Task: estimate the ωB97M-V//ωB97X-D3(BJ) result for gaseous H2O2 (name: hydrogen peroxide).
Answer: vertical IP 11.56 eV and adiabatic ionisation energy 10.45 eV

Task: estimate the transition-state theory on HSE06-D3(BJ)//r2SCAN+rVV10 result for the reaction O-H* + AlMe3 → O-AlMe2* + CH4 (AlMe3 = trimethylaluminium) at a full inhibitor layer of acetic acid (bound by AcOH + OH* → C2H3O2* + H2O; 3.4 per nm²), less one molecule per cell, on a-SiO2 (4.1 OH/nm²) (A = 1.45 nm², P = 10 Pa) (remark: not checked against measurements; one patch of a glass that a learned potential made; the slab has a lower form; with estimated vibrations).
Answer: Arrhenius activation energy Ea with the adsorbed state as initial state, T = 250 °C 0.59 eV, log10(k/s⁻¹) from the adsorbed state at 250 °C 7.4, log10 of the reverse rate constant in s⁻¹ at 250 °C -5.1, EA (Arrhenius) for volatile product desorption at 250 °C 0.03 eV, common logarithm of k_des in s⁻¹ for the volatile product at 250 °C 12.6 and log10 of the fraction of impinging molecules that react at 250 °C -1.2